Task: estimate the rev-vdW-DF2//r²SCAN+rVV10 result for atomic fluorine on clean a-HfO2 (0.84 adsorbates per nm²) (remark: not checked against measurements; one small patch, and a learned potential made the glass).
Answer: adsorption energy (negative if bound) -3.37 eV and adsorption energy with respect to 1/2 F2(g) -2.19 eV

Task: estimate the ωB97M-V//r²SCAN+rVV10 result for XeF2/chlorinated rutile-TiO2(110) (Cl_t 2.6 nm⁻², Cl_br 2.6 nm⁻²) (molecular adsorbate, areal density 0.87 nm⁻²) (remark: not checked against measurements; depends on the slab's thickness; at best metastable, as a reacted form is lower in r2SCAN+rVV10).
Answer: adsorption energy (negative if bound) -1.20 eV

Q: What does optB88-vdW//rev-vdW-DF2 give for SiClI3 adspecies on the Si termination of CoSi2(111) (remark: the same calculation in rev-vdW-DF2 missed its lab check)?
A: The adsorption energy E_ads (negative = bound) is -0.83 eV and the energy of formation from HCl(g), SiH4(g), HI(g) and H2(g) is -3.66 eV.

Task: estimate the CCSD(T)-corrected RPA+rSE//r²SCAN+rVV10 result for NH3 adsorbed on amorphous SiO2 with 4.1 F per nm² (molecular adsorbate, areal density 0.69 nm⁻²) (remark: not checked against measurements; one small patch, and a learned potential made the glass; the surface is metastable, as it has a lower form).
Answer: adsorption energy (negative if bound) -0.53 eV

Q: What does rev-vdW-DF2 give for CH3CHNCH3 adsorbed on Sc/Si-terminated ScSi(010) (axes c < a < b) (remark: this method missed its lab check; the program warned about an electronic state)?
A: The adsorption energy E_ads (negative = bound) is -1.56 eV and the formation energy (gas-phase references: CH4, NH3, H2) is 1.89 eV.

Q: What does RPBE-D3//r²SCAN+rVV10 give for (3-aminopropyl)triethoxysilane adsorbed on Si(100)-(2×1), with one Cl on each dimer atom (molecular adsorbate, areal density 0.42 nm⁻²) (remark: not checked against measurements)?
A: The adsorption energy (negative if bound) is -0.62 eV.

Task: estimate the RPBE-D3//r²SCAN+rVV10 result for H2O adsorbed on bare amorphous InGaZnO4 (coverage 0.86 per nm², intact) (remark: not checked against measurements; one small patch, and a learned potential made the glass; at best metastable, as a reacted form is lower in r2SCAN+rVV10).
Answer: adsorption energy (negative if bound) -1.18 eV

Task: estimate the RPBE-D3//r²SCAN+rVV10 result for atomic F adsorbed on bare wurtzite ZnO(10-10) (0.75 adsorbates per nm²) (remark: not checked against measurements; a self-trapped state could be lower; the gap nearly closes, so it's sensitive to the cell and method).
Answer: adsorption energy (negative if bound) -2.86 eV and adsorption energy with respect to 1/2 F2(g) -1.88 eV

Q: What does RPBE-D3//r²SCAN+rVV10 give for acetylacetone (enol) adsorbed on β-Si3N4(0001) with 6.0 F and 6.0 NH per nm² (coverage 0.67 per nm², intact) (remark: not checked against measurements)?
A: The adsorption energy (negative if bound) is -0.53 eV.

Task: estimate the optB88-vdW//rev-vdW-DF2 result for PF3 adsorbed on I-precovered Mo(110) with 3.4 I atoms per nm² (periodic surface cell of 1.75 square nanometres) (remark: the same calculation in rev-vdW-DF2 missed its lab check on clean surfaces).
Answer: adsorption energy E_ads (negative = bound) -1.64 eV

Task: estimate the rev-vdW-DF2 result for CH3NC(CH3)NCH2 adsorbed on Ru(10-11) (remark: this method missed its lab check).
Answer: adsorption energy E_ads (negative = bound) -3.80 eV and formation energy (gas-phase references: CH4, NH3, H2) 2.34 eV

Q: What does ωB97M-V//r²SCAN+rVV10 give for Zr(NMe2)4 adsorbed on fluorinated β-Ga2O3(010), with 2.9 terminal F and 8.7 bridging F per nm² (coverage 0.73 per nm², intact) (remark: not checked against measurements; the surface is metastable, as it has a lower form; a bond of the surface opens)?
A: The adsorption energy (negative if bound) is -4.16 eV.